Computed values

We ran DFT-PBEsol on RbLiF$_2$ in C2/c, no. 15 (under uniaxial strain of -1% in the [100] direction) and found that its maximum first-shell Li–neighbour separation r$_{max}$ is 1.881 angstrom and its ⟨ε$_⊥$⟩ is 0.280 %. When LiBO2 in P21/c (-1% biaxial strain in the (001) plane) is calculated with DFT (r2SCAN), the maximum first-shell Li–neighbour separation r$_{max}$ is 1.969 angstrom. When Li2AgCl3 in Immm is calculated with DFT-PBEsol, the maximum first-shell Li–neighbour separation r$_{max}$ is 2.623 angstrom. When LiCrS$_2$ in C2/m, no. 12 (under uniaxial strain of -0.5% in the [001] direction) is calculated with DFT-PBEsol, the maximum first-shell Li–neighbour separation r$_{max}$ is 2.560 angstrom and the ⟨ε$_⊥$⟩ is 0.093 %. We ran DFT-PBE on Li3AlAs2Mo2O14 in P-1 (+1.2% uniaxial strain along [001]) and found that its maximum first-shell Li–neighbour separation r$_{max}$ is 2.394 angstrom and its ⟨ε$_⊥$⟩ is -0.242 %. When LiNb2O5 in Cmmm is calculated with DFT (r2SCAN), the maximum first-shell Li–neighbour separation r$_{max}$ is 2.813 angstrom. We ran DFT (LDA) on AgLiS in Cmcm, no. 63 (-2% biaxial strain parallel to (010)) and found that its maximum first-shell Li–neighbour separation r$_{max}$ is 2.404 angstrom and its ε$_⊥$ (normal to the (010) plane) is 1.389 %. We ran DFT-PBE on NaLi3H4 in Pmmm and found that its maximum first-shell Li–neighbour separation r$_{max}$ is 2.196 angstrom. When LiCrPBr in P3m1, no. 156 (+3% biaxial strain parallel to (0001)) is calculated with DFT-PBEsol (remark: doubtful), the maximum first-shell Li–neighbour separation r$_{max}$ is 2.783 angstrom. We ran DFT-PBE on KLiH2Te2 in Pm (+1.6% uniaxial strain along [001]) and found that its maximum first-shell Li–neighbour separation r$_{max}$ is 2.454 angstrom and its ⟨ε$_⊥$⟩ is -0.343 %. We ran DFT-PBE on LiCoF$_4$ in P2$_1$/c, no. 14 (under uniaxial strain of +2% in the [100] direction) (remark: not the ground state) and found that its maximum first-shell Li–neighbour separation r$_{max}$ is 2.107 angstrom and its ⟨ε$_⊥$⟩ is -0.554 %. We ran DFT-PBEsol on LiNbO$_3$ in P2$_1$/c, no. 14 (under uniaxial strain of -1.5% in the [010] direction) and found that its maximum first-shell Li–neighbour separation r$_{max}$ is 2.279 angstrom and its ⟨ε$_⊥$⟩ is 0.598 %. When Li$_3$SnC$_2$ in Imm2, no. 44 (under an applied pressure of 4 GPa) is calculated with DFT-PBE, the maximum first-shell Li–neighbour separation r$_{max}$ is 2.287 angstrom and the volumetric change is -12.53 %. We ran DFT-PBEsol on Li2GeO3 in Cmc21 (-2.4% biaxial strain in the (001) plane) and found that its maximum first-shell Li–neighbour separation r$_{max}$ is 2.071 angstrom and its ε$_⊥$ (normal to the (001) plane) is 1.670 %. We ran DFT-PBEsol on Li$_4$Cl$_3$Br in C2/m, no. 12 (+2.4% biaxial strain parallel to (010)) and found that its maximum first-shell Li–neighbour separation r$_{max}$ is 2.713 angstrom and its ε$_⊥$ (normal to the (010) plane) is -1.208 %. When Li$_4$AlTaO$_6$ in Amm2, no. 38 is calculated with DFT-PBEsol, the maximum first-shell Li–neighbour separation r$_{max}$ is 2.114 angstrom. We ran DFT-PBE on Li2PdP2O7 in Imma (+2.25% uniaxial strain along [100]) and found that its maximum first-shell Li–neighbour separation r$_{max}$ is 2.047 angstrom and its ⟨ε$_⊥$⟩ is -0.779 %. When NaLiGa$_2$Se$_4$ in C222$_1$, no. 20 is calculated with DFT-PBEsol, the maximum first-shell Li–neighbour separation r$_{max}$ is 2.645 angstrom.